Calculated properties

low-density non-crystalline InGaZnO4 (mass density 4.75 g/cm³), 11 O atoms (those within 4 Å of the defect) at an O vacancy (charge 0; the missing O was bonded to 1 In, 1 Ga and 2 Zn; nearest metals Zn at 2.1 Å, Ga at 2.2 Å, In at 2.3 Å, Zn at 2.4 Å and Zn at 3.0 Å); DFT-r2SCAN (remark: not checked against measurements; a learned potential made the glass); mean initial-state O 1s core-level shift (CLS) in binding energy vs. the same atoms without the defect -0.14 eV